At the r2SCAN level, Y3Ni2AuIn3 (space group P-62m, hexagonal) shows a states at the Fermi level per eV per atom of its element (Y 4d) of 0.69, a states at the Fermi level per eV per atom of its element (Ni 3d) of 0.41, a states at the Fermi level per eV per atom of its element (Au 5d) of 0.059, a states at the Fermi level per eV per atom of its element (In 5s) of 0.022 and a states at the Fermi level per eV per atom of its element (In 5p) of 0.51.

At the r2SCAN level, V6MnSi (space group Pm-3, cubic) shows a states at the Fermi level per eV per atom of its element (V 3d) of 0.66, a states at the Fermi level per eV per atom of its element (Mn 3d) of 0.82 and a states at the Fermi level per eV per atom of its element (Si 3p) of 0.086.

According to r2SCAN, Fe2Ga9 (space group P21/c, monoclinic) has a states at the Fermi level per eV per atom of its element (Fe 3d) of 0.71, a states at the Fermi level per eV per atom of its element (Ga 4s) of 0.034 and a states at the Fermi level per eV per atom of its element (Ga 4p) of 0.15.

According to r2SCAN, Ti4IrZn (space group C2/m, monoclinic) has a states at the Fermi level per eV per atom of its element (Ti 3d) of 0.74, a states at the Fermi level per eV per atom of its element (Ir 5d) of 0.27 and a states at the Fermi level per eV per atom of its element (Zn 3d) of 0.022.

According to r2SCAN, Pd3Au (space group Imm2, orthorhombic) has a states at the Fermi level per eV per atom of its element (Pd 4d) of 1.23 and a states at the Fermi level per eV per atom of its element (Au 5d) of 0.23.

At the r2SCAN level, Sc3S4 (space group C2/m, monoclinic) shows a states at the Fermi level per eV per atom of its element (Sc 3d) of 0.61 and a states at the Fermi level per eV per atom of its element (S 3p) of 0.046.

According to r2SCAN, Zr4Co4Si7 (space group I4/mmm, tetragonal) has a states at the Fermi level per eV per atom of its element (Zr 4d) of 0.52, a states at the Fermi level per eV per atom of its element (Co 3d) of 0.55 and a states at the Fermi level per eV per atom of its element (Si 3p) of 0.12.

At the r2SCAN level, Ca3CuAg2 (space group Pnma, orthorhombic) shows a states at the Fermi level per eV per atom of its element (Ca 3d) of 0.34, a states at the Fermi level per eV per atom of its element (Cu 3d) of 0.043 and a states at the Fermi level per eV per atom of its element (Ag 4d) of 0.019.

According to r2SCAN, Rb3LiZn2F9 (space group P-3m1, trigonal) has a states at the Fermi level per eV per atom of its element (Zn 3d) of 0.43 and a states at the Fermi level per eV per atom of its element (F 2p) of 0.24.

According to r2SCAN, Hf9W4Ni (space group P63/mmc, hexagonal) has a states at the Fermi level per eV per atom of its element (Hf 5d) of 0.75, a states at the Fermi level per eV per atom of its element (W 5d) of 0.72 and a states at the Fermi level per eV per atom of its element (Ni 3d) of 0.41.

At the r2SCAN level, Ba2AuGa7 (space group P4mm, tetragonal) shows a states at the Fermi level per eV per atom of its element (Ba 5d) of 0.30, a states at the Fermi level per eV per atom of its element (Au 5d) of 0.080, a states at the Fermi level per eV per atom of its element (Ga 4s) of 0.039 and a states at the Fermi level per eV per atom of its element (Ga 4p) of 0.25.

According to r2SCAN+U, BiNi4O8 (space group R-3, rhombohedral) has a states at the Fermi level per eV per atom of its element (Bi 6s) of 0.014, a states at the Fermi level per eV per atom of its element (Bi 6p) of 0.002, a states at the Fermi level per eV per atom of its element (Ni 3d) of 0.048 and a states at the Fermi level per eV per atom of its element (O 2p) of 0.064.